With HSE06, we obtain for Hf3Nb4N7 (C2/m) a volume per atom of 11.1 Å3/atom.
Calculations on Ti3Pt4 (I4/mmm) with r2SCAN yield a density of states N(E) averaged over approximately EF ± 0.2 eV of 0.677 states/eV per atom.
Calculations on Au2NiSn (R3m) (under +1.8% shear between [1-100] and [0001]) with PBEsol yield a density of states N(E) averaged over approximately EF ± 0.2 eV of 0.545 states/eV per atom, an average vF of 6.224 10⁵ m/s, a strain energy of 0.278 meV/atom and a shear stress component of 0.283 GPa.
With r2SCAN, we obtain for ErFeC2 (Amm2) a density of states N(E) averaged over approximately EF ± 0.2 eV of 0.795 states/eV per atom, an average vF of 1.697 10⁵ m/s, an electron spin polarization in an energy window around EF of -73.52 % and a largest local spin magnetic moment μ_spin of 2.781 μ_B.
With PET-MAD-S 1.6 (machine-learned potential), we obtain for TaV4W5 (P4/mmm) a lowest ω_opt(Γ) (< 0 if imaginary) of 45.23 1/cm.
With HISS, we obtain for Mg2CoZn3 (R-3m) (under +1.2% shear between [11-20] and [1-100]) a theoretical VBM–CBM gap of 0.00 eV.
With HSEsol, we obtain for HfTa (Pm-3m) (-2.25% (001) biaxial strain) a density of states N(E) averaged over approximately EF ± 0.2 eV of 1.457 states/eV per atom, an average vF of 4.830 10⁵ m/s and a mean biaxial stress (tension positive) of 2.594 GPa.
Calculations on RhPt5Ru4 (P4/mmm) with MACE-MPA-0 (machine-learned potential) yield a compression modulus of 290 GPa.
With PBEsol, we obtain for SiSe2 (P21/c) (on the lattice of SiS2) (remark: doubtful) a hole eff. mass (directional harmonic avg.) of 0.745 m₀.
Calculations on KGaSnS4 (I-4) with PBEsol yield an E_form of -0.75 eV per atom.
Calculations on Co2Zn2Ni3 (R3m) with PBEsol+DMFT yield a largest long-lived d-shell local moment in the paramagnetic state of 1.087 μ_B, a largest instantaneous d-shell moment m_inst of 1.711 μ_B and an effective mass enhancement of 2.330.
With r2SCAN, we obtain for PbB2ZrO6 (R-3) (remark: doubtful) a conduction-band effective mass of 0.80 m₀.
With PBEsol, we obtain for BaSb3 (P2_1/c) a volume per atom of 34.7 Å3/atom.
With PBEsol, we obtain for KMnVF6 (P312) (-2% (0001) biaxial strain) a volume per atom of 15.7 Å3/atom.
With LDA, we obtain for CdZr2Mo (P4/mmm) a volume per atom of 18.9 Å3/atom.
Calculations on Na2SrSiSe4 (I-42m) with r2SCAN yield a theoretical min. direct gap of 2.784 eV.